Task: estimate the DD-PBE0 on HSE06 geometries result for an interstitial Ir atom in quartz (silica) (P3_221) (charge 0, spin 1/2, about C1 symmetry, nucleus: Si with 4 O at 1.64 to 2.03 Å and 1 Ir at 2.25 Å, 2.25 Å from the atom with the most spin) (remark: the isotropic part lacks core polarization).
Answer: ²⁹Si isotropic hf coupling (Axx + Ayy + Azz)/3 43.2 MHz and anisotropic HF interaction constant b for ²⁹Si (defined by A∥ = a + 2b) 1.32 MHz

Q: What does DD-PBE0 on HSE06 geometries give for a pair made of Hf substituting for Si and C substituting for Si in β-silicon nitride (P6_3/m) (charge +1, spin 1/2, about C1 symmetry, nucleus: Si with 4 N at 1.70 to 1.77 Å, 3.28 Å from the atom with the most spin) (remark: the isotropic part lacks core polarization)?
A: The ²⁹Si isotropic hf coupling (Axx + Ayy + Azz)/3 is 4.70 MHz and the anisotropic HF interaction constant b for ²⁹Si (defined by A∥ = a + 2b) is -0.69 MHz.

Task: estimate the HSE06 result for a pair made of a Si-on-C antisite and B substituting for C in 4H-silicon carbide (4H polytype, charge 0, spin 1/2, on the quasi-cubic site of C and the quasi-cubic site of C, about C1 symmetry, nucleus: Si with 3 C at 1.87 to 1.88 Å and 1 Si at 2.20 Å, 4.91 Å from the atom with the most spin) (remark: the isotropic part lacks core polarization).
Answer: ²⁹Si isotropic hf coupling (Axx + Ayy + Azz)/3 -34.5 MHz and anisotropic HF interaction constant b for ²⁹Si (defined by A∥ = a + 2b) -9.53 MHz

Q: What does DD-PBE0 on HSE06 geometries give for a pair made of an interstitial O atom and substitutional Te in diamond cubic silicon (Fd-3m) (charge +1, spin 1/2, about Cs symmetry, nucleus: Si with 4 Si at 2.35 to 2.36 Å, 3.63 Å from the atom with the most spin, mean of 2 alike) (remark: probably depends on the cell's size; rough, as it's sensitive to the k-mesh; the isotropic part lacks core polarization)?
A: The ²⁹Si isotropic hf coupling (Axx + Ayy + Azz)/3 is -14.4 MHz and the anisotropic HF interaction constant b for ²⁹Si (defined by A∥ = a + 2b) is -0.53 MHz.

Task: estimate the PBEsol on HSE06 geometries result for a pair made of Y substituting for Hf and a Si-on-Hf antisite in zircon-type hafnium silicate (charge 0, spin 1/2, about Cs symmetry, nucleus: Si with 4 O at 1.59 to 1.70 Å, 1.7 Å from the atom with the most spin) (remark: a lower, rearranged state exists; the isotropic part lacks core polarization).
Answer: ²⁹Si isotropic hf coupling (Axx + Ayy + Azz)/3 23.9 MHz and anisotropic HF interaction constant b for ²⁹Si (defined by A∥ = a + 2b) -0.68 MHz